Calculated properties

HSE predicts that Cu4Al2InBS8 (#5) has a volumetric mass density of 3.947 g cm⁻³, an average nearest-neighbour interatomic distance of 2.182 angstrom, a length of lattice vector a of 7.486 angstrom, a cell length b of 10.30 angstrom, a c-axis length of 7.531 angstrom and a conventional unit-cell parameter β of 90.30 deg.